DFT results

Nd(OH)Se [P21/m]
functional: HSE06
remark: 4f levels left out
calculated minimum direct band gap: 3.50 eV

L10 PdAu
functional: r2SCAN
real part of the dielectric function at 633 nm: -7.1
ε_2 at 633 nm: 16

Rh4GaGe3 [R3]
functional: r2SCAN
n(Rh 4d) per atom summed over filled states: 8.4
occupied Rh 4d band center relative to the Fermi level: -2.86 eV
n(Ga 4s) per atom summed over filled states: 1.1
occupied Ga 4s band center relative to the Fermi level: -7.18 eV
n(Ga 4p) per atom summed over filled states: 2.1
occupied Ga 4p band center relative to the Fermi level: -4.35 eV

VWO4 [I4_1md, #109]
functional: r2SCAN+U
electron effective mass in the ab plane: 1.5 m0
electron m* (∥ c): 6.0 m0